First-principles data

Mn2CoGa (space group F-43m), biaxial ε_∥ = +3.6%, (001) plane
functional: AM05
density of states within about 0.2 eV of the Fermi energy: 1.107 states/eV per atom
mean Fermi velocity ⟨v_F⟩: 1.855 10⁵ m/s
spin polarisation in the vicinity of the Fermi level: -30.45 %
highest spin magnetic moment among all atomic sites: 2.948 μB

CoPdNi4 (space group P3m1), +2.4% uniaxial strain along [11-20], other dimensions held
functional: LDA
density of states within about 0.2 eV of the Fermi energy: 1.548 states/eV per atom
spin polarisation in the vicinity of the Fermi level: -74.50 %
highest spin magnetic moment among all atomic sites: 1.691 μB

InTiZnGa (space group Pmmm)
functional: HSEsol
density of states within about 0.2 eV of the Fermi energy: 0.229 states/eV per atom
mean Fermi velocity ⟨v_F⟩: 8.398 10⁵ m/s

Mn3SnGe2 (space group P6/mmm)
functional: rSCAN
density of states within about 0.2 eV of the Fermi energy: 0.399 states/eV per atom
spin polarisation in the vicinity of the Fermi level: -25.79 %
highest spin magnetic moment among all atomic sites: 2.430 μB